{"compound": "MnP-type IrSi", "space_group": "Pnma", "system": "(110) surface, 5.6 Å thin film", "method": "PBEsol", "density of electronic states g(E) within roughly 0.2 eV on either side of the Fermi level [states/eV per atom]": 0.607}
{"compound": "orthorhombic ZrIrAs", "space_group": "Imm2", "system": "(100) surface, 4.1 Å thin film", "method": "r²SCAN+rVV10", "density of electronic states g(E) within roughly 0.2 eV on either side of the Fermi level [states/eV per atom]": 0.809}
{"compound": "ScAgGa", "system": "film, in (100) orientation,, ~9 Å slab cut parallel to the {11-20} planes of the hexagonal parent structure", "method": "PBEsol", "density of electronic states g(E) within roughly 0.2 eV on either side of the Fermi level [states/eV per atom]": 0.733}
{"compound": "hexagonal UCoSn", "space_group": "P-62m", "method": "PBEsol", "density of electronic states g(E) within roughly 0.2 eV on either side of the Fermi level [states/eV per atom]": 1.700, "spin polarization near the Fermi level [%]": 75.89, "maximum spin magnetic moment on a single atom [Bohr magnetons]": 1.761}